Relaxed structures from a DFT study of Sr on Hf's site next to a vacancy of O in HfZrO4 (Pc); polar orthorhombic phase, Hf and Zr in alternate (001) planes, on the O site with 2 Hf and 1 Zr at a mean 2.11 Å

They can include metastable forms, forms that only their symmetry keeps from distorting, and reference structures, such as a clean host or a free molecule. Many lattices were held, and may come from another functional. Learned potentials proposed many of the starting structures, and made any amorphous part.

A supercell with the defect (23 Hf, 95 O, 1 Sr and 24 Zr atoms, charge +1, net moment 1 μB), relaxed in HSE06:
143
Lattice="-5.2731 -10.1022 5.0861 -5.25 5.0511 -10.1482 5.2808 -5.0511 -10.1641" pbc="T T T"
Zr -0.121 -1.187 -17.755
O -1.386 -4.863 -16.496
O -1.378 0.2 -16.444
O -0.712 -2.202 -15.94
Hf -2.402 -6.229 -15.234
Hf 0.197 -3.884 -15.237
Hf -2.43 -1.19 -15.213
O -3.887 -5.321 -13.954
O -1.205 -4.854 -13.958
O -3.808 -0.183 -13.966
O -1.175 0.182 -13.955
O -1.922 -7.268 -13.467
O -4.558 -2.903 -13.439
O 0.722 -2.865 -13.437
O -1.926 -2.174 -13.404
O -4.504 -7.963 -12.753
Zr -2.694 -9.006 -12.679
Zr -0.159 -6.241 -12.707
Zr -2.789 -3.867 -12.693
Zr 2.481 -3.899 -12.742
Zr -0.143 -1.181 -12.69
Zr -2.784 1.191 -12.661
Zr -5.468 -6.141 -12.566
O 3.758 -4.973 -11.498
O -1.388 -9.931 -11.38
O -4.032 -5.203 -11.369
O 1.184 -5.199 -11.432
O -1.413 -4.845 -11.414
O -4.038 -0.188 -11.411
O -1.412 0.178 -11.404
O -4.006 -10.329 -11.339
O -3.344 -7.887 -10.887
O -0.75 -7.238 -10.897
O 2.084 -2.85 -10.902
O -3.336 -2.846 -10.882
O -5.976 -2.209 -10.897
O -0.664 -2.188 -10.875
O -6.007 -7.194 -10.763
O -3.327 2.157 -10.828
Hf -5.109 -8.935 -10.159
Hf 0.204 -8.884 -10.199
Hf 0.211 -3.869 -10.162
Hf -2.464 -11.305 -10.118
Hf 2.819 -6.243 -10.148
Hf -2.425 -6.143 -10.131
Hf -5.075 -3.842 -10.094
Hf -2.44 -1.177 -10.148
Hf -5.071 1.176 -10.133
O -1.201 -9.854 -8.892
O -3.807 -5.211 -8.867
O 1.398 -5.24 -8.901
O -6.449 -4.875 -8.867
O -1.171 -4.857 -8.9
O -3.821 -0.199 -8.888
O -6.457 0.164 -8.891
O -1.206 0.178 -8.882
O -3.813 -10.273 -8.84
O 3.938 -5.002 -8.783
O 0.714 -7.928 -8.379
O 3.353 -7.309 -8.363
O -1.936 -7.23 -8.378
O 0.847 -2.782 -8.444
O -7.16 -2.194 -8.387
O -1.885 -2.204 -8.366
O -1.872 -12.283 -8.309
O -4.526 -7.928 -8.34
O -7.199 -7.223 -8.303
O -4.528 -2.864 -8.334
O -4.557 2.163 -8.321
Zr -0.082 -11.18 -7.798
Zr -2.801 -8.905 -7.576
Zr 2.493 -8.913 -7.605
Zr -0.154 -6.263 -7.623
Zr -5.42 -6.229 -7.603
Zr -8.053 -3.862 -7.559
Zr -2.766 -3.863 -7.578
Zr 2.497 -3.921 -7.638
Zr -5.414 -1.181 -7.604
Zr -0.168 -1.181 -7.592
Zr -2.786 1.181 -7.612
O 1.177 -10.288 -6.365
O -9.191 -5.339 -6.376
O 1.241 -5.251 -6.351
O -4.089 -10.259 -6.29
O -1.385 -10.307 -6.288
O -4.021 -5.257 -6.326
O -1.385 -4.918 -6.341
O -6.632 -4.831 -6.306
O -4.035 -0.184 -6.336
O -1.403 0.175 -6.334
O -0.775 -7.38 -5.876
O 1.921 -2.844 -5.851
O -8.57 -2.727 -5.893
O -3.345 -7.947 -5.77
O 1.901 -7.931 -5.773
O -5.994 -7.229 -5.8
O -3.338 -2.876 -5.792
O -5.938 -2.173 -5.781
O -0.726 -2.231 -5.838
O -3.339 2.169 -5.76
Hf 0.17 -8.971 -5.056
Hf -5.149 -8.886 -5.056
Hf -7.753 -6.198 -5.069
Hf -2.454 -6.232 -5.071
Hf -5.077 -3.881 -5.067
Hf 0.205 -3.873 -5.072
Hf -2.447 -1.189 -5.069
Sr 0.021 -13.806 -5.024
Hf -2.658 -11.217 -4.95
O -1.293 -9.883 -3.787
O -3.814 -5.228 -3.819
O -6.439 -4.897 -3.798
O -1.175 -4.891 -3.838
O -3.858 -0.211 -3.825
O -1.211 0.173 -3.828
O -3.899 -10.232 -3.747
O -9.065 -5.248 -3.722
O -1.701 -12.382 -3.479
O -4.566 -7.9 -3.266
O -1.93 -7.207 -3.267
O -4.571 -2.881 -3.256
O 0.718 -2.855 -3.297
O -1.915 -2.206 -3.31
O -7.185 -7.243 -3.238
Zr -2.777 -3.866 -2.551
Zr -2.811 -8.855 -2.492
Zr -5.418 -6.241 -2.507
Zr -0.142 -6.23 -2.542
Zr -0.143 -1.164 -2.493
O -4.041 -5.221 -1.265
O -1.401 -4.869 -1.275
O -4.061 -10.275 -1.24
O -1.442 -9.916 -1.23
O -3.376 -7.885 -0.707
O -5.985 -7.224 -0.663
O -3.375 -2.841 -0.748
O -0.722 -2.21 -0.709
Hf -5.105 -8.932 0.025
Hf -2.422 -6.224 -0.009
Hf -2.498 -11.278 0.059
O -3.839 -5.22 1.228
O -3.858 -10.235 1.263
O -4.605 -7.914 1.857
